formula; symmetry; theory; incompressibility [GPa]
NiCo2B2; C2/m, no. 12; r2SCAN; 264
Mn3Si4O12; P-1, no. 2; r²SCAN+U+rVV10; 76